DFT results

Calculations on the (100) facet of Ga₂Mg₄Sr [Cmmm] (4.5 Å film) with r2SCAN+SOC (remark: doubtful: it includes the strain energy of another functional's geometry) yield a specific surface energy of 0.85 J m-2.
Calculations on a neutral Ga-on-As antisite (site 3 of 3) in Al₂Ga₄As₃Sb₃ [P3m1] (36-atom cell, from the pure elements) with DFT (PBEsol) (remark: doubtful) yield an E_f of 2.13 eV.
With r2SCAN meta-GGA, we obtain for neutral H in an interstitial position in fluorite plutonium(IV) oxide (24-atom cell) (remark: doubtful: the cells may be in different spin or electronic states, so their differences needn't come from the stated change) an electronic density of states near the Fermi level (within about 0.4 eV) of 0.413 states/eV per atom.
Calculations on the (110) facet of PdRhLa₂Ge₄ [Amm2] (4.6 Å film) with MACE-MPA-0 (machine-learned potential) yield a specific surface energy of 0.99 J m-2.
With HISS, we obtain for the (100) facet of Al₃Ru₄Mo [I4/mmm] (8.5 Å film) a work function of 4.81 eV.
Calculations on a neutral Ni-on-As antisite (next to 3 Co and 6 Ni) in CoNiAs [P-62m] (27-atom cell, from the pure elements) with SevenNet-0 (machine-learned potential) (remark: doubtful: it relaxed to a cell whose proportions differ from the given one's by over 8%) yield an E_f of 1.41 eV.
Calculations on CdK₃H₅ [I4/mcm] with PBEsol+D3 yield an orientationally averaged effective hole mass (harmonic average) of 1.843 m₀.
Calculations on Sn₃GeRuP₄ [P1] with PET-OMat-S (machine-learned potential) yield a v_t (polycrystal) of 2.968 km s⁻¹ and a θ_D from elastic constants of 352.7 K.
With HSE06 hybrid DFT, we obtain for B2 cobalt monoaluminide [Pm3̄m] an electronic density of states near the Fermi level (within about 0.4 eV) of 0.265 states/eV per atom.
With mBEEF, we obtain for the (100) surface of HfCo2B2 [I4/mmm] (5.1 Å film) a work function of 4.67 eV.
Calculations on the (112̄0) facet of CoSrGe₂ [R3̄m] (4.0 Å film) with HSE06 hybrid DFT (remark: doubtful) yield a work function of 3.41 eV.
Calculations on Sr3Au2Ga4 [C2/m] with r2SCAN meta-GGA yield an electronic density of states near the Fermi level (within about 0.2 eV) of 0.471 states/eV per atom.